[MACE-MPA-0 (machine-learned potential)] ordered Hf₀.₂₅Zr₀.₅Ti₀.₂₅O₂ (space group I4̄2m) (remark: doubtful: the cell and its end members may not have kept one structure): energy of mixing from HfZr3O8 and HfTi3O8 in the I-42m structure = -33.84 meV/atom